First-principles data

Q: What does MS2 give for Mg3 Ru2 (space group P4132)?
A: The calculated energy band gap is 0.00 eV.

Q: What does PBE give for As1 La1 Te1 (space group Pnma) (+2.4% biaxial strain in the (001) plane) (remark: doubtful: the gap is so narrow that the bands may be crossed or inverted)?
A: The calculated energy band gap is 0.06 eV.

Q: What does PBEsol give for TaVO5 (space group I4mm) (on the lattice of TaNbO5) (remark: doubtful: the gap is so narrow that the bands may be crossed or inverted)?
A: The calculated energy band gap is 0.03 eV.

Q: What does PBEsol give for double perovskite Rb2AgSbBr6?
A: The calculated energy band gap is 0.60 eV.

Q: What does rev-vdW-DF2 give for W4S3Te5 (space group Pm) (+1% uniaxial strain along [010])?
A: The calculated energy band gap is 0.00 eV.

Task: estimate the r²SCAN result for disilver carbonate (space group P-1) (on the lattice of Na2CO3).
Answer: calculated energy band gap 1.03 eV
As measured, unstrained Ag2CO3 (monoclinic, P21/m) has a band gap of 2.5 eV.

Q: What does PBE0@PBE give for BeCd2HgTe4 (space group Pm)?
A: The calculated energy band gap is 1.97 eV.

Q: What does HSE06 give for rutile HfO2 (space group P42/mnm)?
A: The calculated energy band gap is 5.55 eV.
Experimentally, HfO2 (phase not stated) has a band gap of 5.9 eV.

Q: What does HSE06 give for AgBiNF (space group P3m1)?
A: The calculated energy band gap is 1.85 eV.

Task: estimate the PBE result for N8 Nb4 Ta3 Zr1 (space group P3m1) (at 3 GPa).
Answer: calculated energy band gap 0.00 eV

Task: estimate the PBE+D3(BJ) result for S1 Se3 Sn2 (space group P3m1) (at 6 GPa) (remark: doubtful: the gap is so narrow that the bands may be crossed or inverted).
Answer: calculated energy band gap 0.03 eV

Task: estimate the revTPSS result for an isolated sheet of Bi2 Mn1 S4.
Answer: calculated energy band gap 0.98 eV

Task: estimate the PBEsol result for Hf1 O8 Zr3 (space group P-4m2).
Answer: calculated energy band gap 4.07 eV

Q: What does revPBE give for Ge1 Si3 (space group R3m) (+4.5% biaxial strain in the (0001) plane, other dimensions held)?
A: The calculated energy band gap is 0.32 eV.

Q: What does HSE06@PBE give for Hg4 Mg1 S5 (space group I-4)?
A: The calculated energy band gap is 1.11 eV.

Q: What does GW (G0W0 from PBE) give for Al1 P2 Sc1 (space group P3m1) (at 2 GPa)?
A: The calculated energy band gap is 2.54 eV.